Calculated properties

crystal  space group  system  theory  remark  net spin moment of the cell [μB]  largest spin moment on one atom [μB]
F4 Mg1 O4 V3  Pm, #6  neutral Vac_O defect (site 3 of 4), 24 atoms/cell  DFT (PBEsol)  -  12  2.137
Br2 Cd1 I2 Pb1  C2/m, #12  neutral V_Pb defect, 36 atoms/cell  r2SCAN+D3(BJ)  doubtful: the moment doesn't fit the electron count, so bands are partly filled on this k-mesh  1.761  0.105